{"compound": "KScTi₂O₆", "space_group": "Pmc2₁", "method": "r2SCAN", "calculated density [g cm⁻³]": 4.14, "decomposition energy (negative if stable) [meV/atom]": 87, "energy of cohesion [eV atom⁻¹]": 6.34}
{"compound": "MoH", "space_group": "P63/mmc", "method": "r2SCAN", "calculated density [g cm⁻³]": 9.24, "energy of cohesion [eV atom⁻¹]": 3.97, "Fermi-level density of states [per eV per atom]": 0.38}
{"compound": "CaCO₂(BF₄)F", "space_group": "C222₁", "method": "r2SCAN", "calculated density [g cm⁻³]": 2.05, "energy of cohesion [eV atom⁻¹]": 5.45}
{"compound": "NaCrMo₃N₅", "space_group": "R3m", "method": "r2SCAN", "calculated density [g cm⁻³]": 7.10, "decomposition energy (negative if stable) [meV/atom]": -3, "energy of cohesion [eV atom⁻¹]": 5.17, "Fermi-level density of states [per eV per atom]": 0.28}
{"compound": "Cs₂NiFeO₄", "space_group": "Cmc2₁", "method": "r2SCAN+rVV10", "calculated density [g cm⁻³]": 4.95, "decomposition energy (negative if stable) [meV/atom]": 44, "energy of cohesion [eV atom⁻¹]": 4.41}
{"compound": "Mn₄NiPt₃", "space_group": "P4/mmm", "method": "PBE", "calculated density [g cm⁻³]": 12.86, "decomposition energy (negative if stable) [meV/atom]": 6, "energy of cohesion [eV atom⁻¹]": 5.01, "Fermi-level density of states [per eV per atom]": 0.13}
{"compound": "CrSnF₄", "space_group": "R3", "method": "PBE", "calculated density [g cm⁻³]": 4.00, "decomposition energy (negative if stable) [meV/atom]": 151, "energy of cohesion [eV atom⁻¹]": 4.17}
{"compound": "Eu₃Cu₂P₂N", "space_group": "I4/mmm", "method": "r2SCAN", "calculated density [g cm⁻³]": 7.43, "decomposition energy (negative if stable) [meV/atom]": 117, "energy of cohesion [eV atom⁻¹]": 4.18, "Fermi-level density of states [per eV per atom]": 0.94}
{"compound": "RbFe2O4", "space_group": "P6322", "method": "r2SCAN", "calculated density [g cm⁻³]": 3.65, "energy of cohesion [eV atom⁻¹]": 4.67}
{"compound": "Rb₂O", "space_group": "P2₁/c", "method": "r2SCAN+rVV10", "calculated density [g cm⁻³]": 4.16, "energy of cohesion [eV atom⁻¹]": 2.60, "experimental value": "Rb2O (Fm-3m): density = 4 g/cm³, cohesive energy = 2.56 eV per atom (atomization enthalpy at 298 K, from measured heats, thermochemical cycle)"}
{"compound": "LiYSe₂", "space_group": "P4/mmm", "method": "r2SCAN", "calculated density [g cm⁻³]": 4.56, "energy of cohesion [eV atom⁻¹]": 4.56}
{"compound": "K2ZnI4", "space_group": "P21", "method": "r2SCAN+rVV10", "calculated density [g cm⁻³]": 3.88, "decomposition energy (negative if stable) [meV/atom]": -13, "energy of cohesion [eV atom⁻¹]": 2.60}